First-principles data

BiGaO3 [Pcca], -1.2% uniaxial strain along [001] / DD-r2SCANH / calculated smallest valence-to-conduction band gap at the same k-point 3.880 eV